Simulation summary

crystal, case, method, remark, quadrupole coupling C_Q of ⁷¹Ga [MHz]
amorphous In-Ga mixed oxide with a molar In-to-Ga ratio of 1:5, "Ga atom (bonded to 4 O at 1.82 to 1.89 Å) (the 3rd highest in coupling of 4 such), quenched structure 4, no defects", LAK on r2SCAN geometries, "such values missed their lab check; a learned potential made the glass; the sign means little, as η is near 1", 13.5
amorphous Ga-Zn mixed oxide with a molar Ga-to-Zn ratio of 2:1, "Ga atom (bonded to 4 O at 1.81 to 1.87 Å) (the lower in coupling of 2 such), quenched structure 7, no defects", r2SCAN with semicore states, "such values missed their lab check; a learned potential made the glass; the sign means little, as η is near 1", 9.0